formula & case & theory & remark & onset of the O K-edge absorption (where the cross-section reaches 0.25 Mb) [eV] & centroid of the O K-edge absorption (over 528 to 548 eV) [eV] & peak energy of the O K-edge absorption (1st of 3 peaks) [eV] & peak energy of the O K-edge absorption (2nd of 3 peaks) [eV] & peak energy of the O K-edge absorption (3rd of 3 peaks) [eV] \\
\hline
amorphous InGaZnO$_{4}$ quenched at 3 K/ps & O atom (neighbours Ga at 1.86 Å (which has 3 O), Zn at 1.93 Å (4 O), In at 2.15 Å (5 O); 2.1 Å from the defect) at an O vacancy (charge 0; the missing O was bonded to 3 Ga; nearest metals Ga at 1.7 Å, Ga at 1.9 Å, Ga at 2.4 Å, Ga at 2.8 Å and Zn at 3.3 Å), broadened by 1 eV, energy scale aligned to the experimental peak of ZnO & LAK with a full core hole on r²SCAN geometries & such values missed their lab check; a learned potential made the glass & 531.35 & 538.43 & 533.5 & 536.1 & 545.1 \\